First-principles data

We ran r²SCAN+rVV10//rev-vdW-DF2 on the decomposition of adsorbed SiI2N(C(CH3)(NCH(CH3)2))(CH(CH3)2) to adsorbed SiIN(C(CH3)(NCH(CH3)2))(CH(CH3)2) and an adsorbed iodine atom on the silicon-terminated (111) surface of NiSi2 (remark: not checked against measurements) and found that its reaction energy (each species adsorbed separately) is -0.65 eV.

When a vacancy of As beside a vacancy of As in free-standing monolayer arsenene (buckled honeycomb) is calculated with rev-vdW-DF2 (remark: depends on the cell's size; not checked against measurements), the binding energy (positive if they attract) (between neutral defects) is 1.62 eV.

We ran r²SCAN+rVV10 on wurtzite GaN with Sc on 33.3% of the cation sites ((0001) film at 0% biaxial strain, one quasi-random Ga32Sc16N48 cell, single domain) (remark: not checked against measurements) and found that its piezoelectric constant e33 is 1.75 C/m², its piezoelectric constant e31 is -0.56 C/m², its piezoelectric constant e15 is -0.26 C/m² and its piezoelectric constant e31,f of a clamped film is -1.50 C/m².

When F⁻ production by DEA to gas-phase WF2Cl with WFCl as the neutral fragment is calculated with CCSD(T)//ωB97X-D3(BJ) (remark: not checked against measurements; a ground state's spin is unsure), the thermochemical threshold energy at 0 K is 2.12 eV.

When intact adsorbed SiMe3(OH) on clean RuAl(110) surface (coverage 1.00 per nm²) is calculated with r²SCAN on r²SCAN+rVV10 geometries, the work function with the adsorbate is 3.70 eV.

When a substrate-free Hf0.5Zr0.5O2 film 2 cation layers thick, cut parallel to the (111) plane of the monoclinic P21/c crystal (Hf and Zr in alternate planes, with 4 × (O replaced by 2 F) on each face per 49 Å² cell) is calculated with one-shot HSE06 on r²SCAN+rVV10 orbitals and geometries (remark: not checked against measurements; it may have no barrier to the lower form; only metastable; the k-mesh can miss a band edge), the electron affinity (from the bulk band edge, face with the higher vacuum level) is 5.39 eV and the electron affinity (from the bulk band edge, face with the lower vacuum level) is 5.35 eV.

When the gas-phase reaction Sb(OMe)3 → SbH(OMe)2 + HCHO is calculated with transition-state theory on ωB97M(2)//PBE0-D3(BJ) (remark: not checked against measurements), the log10 of the high-pressure rate constant in s⁻¹ (200 °C) is -9.4, the log10 of the high-pressure rate constant in s⁻¹ (300 °C) is -5.5 and the log10 of the high-pressure rate constant in s⁻¹ (400 °C) is -2.7.

When one Mn atom on a free-standing trigonal-prismatic (1H) WSe2 monolayer with two adjacent Se top-bottom pairs missing is calculated with RPBE on r²SCAN+rVV10 geometries (remark: not checked against measurements; assumes that the spin changes freely; leaving the opening costs more), the barrier to pass through the sheet from where it lands is 1.34 eV and the barrier to pass through the sheet from its deepest site is 1.12 eV.

We ran CCSD(T)//ωB97X-D3(BJ) on ion-pair production in the gas phase (e + CH2BrI → CH2I⁺ + Br⁻ + e) (remark: not checked against measurements) and found that its thermochemical threshold energy at 0 K is 7.70 eV.

We ran r²SCAN on an O atom (bonded to 4 Zn; 3.75 Å from the defect) at interstitial H (charge +1; as a hydroxyl; nearest metals Zn at 2.5 Å, In at 2.6 Å, In at 2.7 Å, In at 3.1 Å and Ga at 3.2 Å) in a-InGaZnO (In:Ga:Zn = 5:1:6) (remark: such values missed their lab check; a learned potential made the glass) and found that its quadrupole coupling C_Q of ¹⁷O is -2.91 MHz and its field-gradient asymmetry η is 0.51.

We ran transition-state theory on RPBE//r²SCAN+rVV10 on the reaction O-HfCl3* + H2O → O-HfCl2(OH)* + HCl (co-reactant's ligand exchange; following O-H* + HfCl4 → O-HfCl3* + HCl; the grafted Hf is bonded to one O and one OH of the surface) on silanol-terminated SiO2(101) in the α-cristobalite structure, α_OH = 4.9 OH/nm² (single silanols only) (1.63 nm² cell) (remark: r2SCAN+rVV10 missed its lab check on barriers; the products lie above the transition state) and found that its log10 of the rate of crossing the barrier in s⁻¹ (from the gas at 1 Torr, per free site, 200 °C) is -0.7, its log10 of the rate of crossing the barrier in s⁻¹ (from the gas at 1 Torr, per free site, 300 °C) is 0.0, its log10 of the rate of crossing the barrier in s⁻¹ (from the gas at 1 Torr, per free site, 400 °C) is 0.5, its log10 of the rate constant of crossing the barrier in s⁻¹ (from the adsorbed state, 100 °C) is 3.3, its log10 of the rate constant of crossing the barrier in s⁻¹ (from the adsorbed state, 200 °C) is 5.5 and its log10 of the rate constant of crossing the barrier in s⁻¹ (from the adsorbed state, 300 °C) is 7.0.

When an In atom (bonded to 5 O; 2.63 Å from the defect) at an O vacancy (charge +2; the missing O was bonded to 1 In and 2 Ga; nearest metals Ga at 1.9 Å, Ga at 2.0 Å, In at 2.6 Å, In at 3.0 Å and Zn at 3.5 Å) in InGaZnO4 (amorphous, low density, 5.24 g/cm³) is calculated with HSE06 on r²SCAN geometries (remark: such values missed their lab check, which had only other elements; a learned potential made the glass), the quadrupole coupling C_Q of ¹¹⁵In is 167 MHz.